{"compound": "Sr3NiPt5", "space_group": "R-3m", "method": "DFT (r2SCAN)", "remark": "the magnetic order is undecided", "largest atomic moment [μB]": 0.43, "magnetisation [T]": 0.04, "size of the spin polarisation at Fermi level [%]": 10, "lead of parallel spins over the best other order [meV per magnetic atom]": 0.0}
{"compound": "Mn2Au3", "space_group": "I4/mmm", "method": "r2SCAN+rVV10", "largest atomic moment [μB]": 4.17, "magnetisation [T]": 0.00, "size of the spin polarisation at Fermi level [%]": 0.00, "lead of parallel spins over the best other order [meV per magnetic atom]": -93}
{"compound": "NiFe2O4", "space_group": "C2/m", "experiment": "NiFe2O4 (inverse spinel, Fd-3m): ordered moment 4.73 μB (for Fe, octahedral B site, neutron diffraction); NiFe2O4 (spinel, Fd-3m): saturation magnetisation 0.34 T (saturation)", "method": "r2SCAN+U", "largest atomic moment [μB]": 3.90, "magnetisation [T]": 0.00, "lead of parallel spins over the best other order [meV per magnetic atom]": -197.3}
{"compound": "Fe2CrO6", "space_group": "R3m", "method": "r2SCAN+U", "largest atomic moment [μB]": 3.81, "magnetisation [T]": 0.00, "lead of parallel spins over the best other order [meV per magnetic atom]": -201}